Computed values

cubic perovskite RbCaH$_3$
functional: HSE06
computed min. direct gap: 4.46 eV

sulfur-bridged dimer Cl-Si(O)-S-Si-OH strained by +0.5%
functional: PBE
combined strain and steric hindrance energy: 1.04 eV per dimer
IP: 5.84 eV